Computed values

Q: What does PET-OMat-S (machine-learned potential) give for a neutral Se-on-Te antisite (site 2 of 3) in Cd5Se2Te3 in Cm (30-atom cell, from the pure elements)?
A: The formation enthalpy is -0.3 eV.

Q: What does HSE06 give for ZnMgO2 in P3m1?
A: The calculated largest gap near E_F is 3.360 eV and the calculated E_gap (HOMO-LUMO) is 3.360 eV.
Experimentally, Mg0.5Zn0.5O (alloy) has a band gap of 4.5 eV (film, metastable solid solution).

Q: What does PBE give for Ga2S2Se in Imm2?
A: The cell volume per atom is 24 A^3/atom.

Task: estimate the PBE result for a (11-20) slab of CuPt-ordered GaInSb2 (9.1 Å thick).
Answer: electron affinity 3.9 eV

Task: estimate the HSE06@PBE result for a (11-20) slab of β-sodium disulfide in P63/mmc (4.5 Å thick).
Answer: calculated E_g (direct) 2.898 eV

Task: estimate the r2SCAN result for K2MoO4 (potassium molybdate) in Fd-3m.
Answer: a 9.930 Å

Task: estimate the LDA result for RbC8 (rubidium graphite) in P6/mmm.
Answer: E_f -0.1 eV atom⁻¹
Experimentally, RbC8 (Fddd) has a formation enthalpy of -11.6 kcal/mol, or -0.0559 eV/atom (298 K).

Task: estimate the PBE result for a (001) slab of NbGe2 (niobium digermanide) in I4/mmm (17.0 Å thick).
Answer: work function Φ 4.1 eV

Q: What does PBE give for a (010) slab of FeB-type titanium monosilicide (7.3 Å thick)?
A: The work function Φ is 3.9 eV.

Task: estimate the HSEsol result for 2H delafossite copper indium oxide.
Answer: calculated E_g (direct) 2.367 eV

Q: What does PW91 give for a (001) thin film of LaBi (lanthanum bismuthide) (approx. thickness 10 Å, Y instead of the outermost La)?
A: The work function Φ is 4.0 eV.

Task: estimate the LDA result for a 2D form of SnCuO2 in P4mm (3-layer) (remark: doubtful).
Answer: cleavage energy E_cl 0.5 J/m^2